{"compound": "TiO2/SnO2 superlattice (rutile phase, (001) stacking)", "system": "3 and 1 cation planes in turn, stress-free, space group Imma", "method": "HSE06 on r2SCAN+rVV10 geometries", "remark": "not checked against measurements", "calculated band gap [eV]": 3.5}
{"compound": "Ruddlesden-Popper Sr5Ti4O13", "system": "(001) film at +1% biaxial strain, space group Cmc21", "method": "HSE06 on r2SCAN+rVV10 geometries", "remark": "not checked against measurements; its symmetry isn't settled", "calculated band gap [eV]": 3.4}
{"compound": "Hf0.5Zr0.5O2 in the monoclinic P21/c phase with cation-site fractions of 6.25% La and 6.25% Sc and a compensating O-site vacancy fraction of 3.12%", "system": "fully relaxed, single Hf14Zr14La2Sc2O62 SQS", "method": "HSE", "remark": "not checked against measurements", "calculated band gap (counting any defect levels) [eV]": 5.5}
{"compound": "HfO2 with the monoclinic P21/c structure, Sc acceptors on 6.25% of the cation sublattice, O-site vacancies (1.56%) providing charge compensation", "system": "ε_xx = ε_yy = +2% referred to the polar phase's (001) plane, this phase's own lowest-energy orientation, one SQS realization, Hf30Sc2O63", "method": "HSE06 on r2SCAN+rVV10 geometries", "remark": "not checked against measurements", "calculated band gap (counting any defect levels) [eV]": 5.2}